Calculated properties

Within LAK on r²SCAN geometries, a Ga atom (bonded to 4 O; 3.03 Å from the defect) at an O vacancy (charge 0; the missing O was bonded to 2 In and 1 Ga; nearest metals In at 1.9 Å, In at 1.9 Å, Ga at 3.0 Å, In at 3.1 Å and Ga at 3.5 Å) in amorphous InGaZnO₄ (a-InGaZnO₄) (remark: such values missed their lab check; a learned potential made the glass) is found to have a C_Q (e²qQ/h) of ⁷¹Ga of 26.7 MHz. A Ga atom (bonded to 4 O; 3.05 Å from the defect) at an O vacancy (charge +2; the missing O was bonded to 1 In and 2 Ga; nearest metals In at 2.2 Å, Ga at 3.0 Å, Ga at 3.0 Å, Zn at 3.1 Å and Ga at 3.4 Å) in a-In–Ga–Zn–O with cation ratio In:Ga:Zn = 1:1:2 was studied in r²SCAN (remark: such values missed their lab check; a learned potential made the glass; the sign means little, as η is near 1), where its C_Q (e²qQ/h) of ⁷¹Ga equals -20.4 MHz and its η_Q equals 0.95.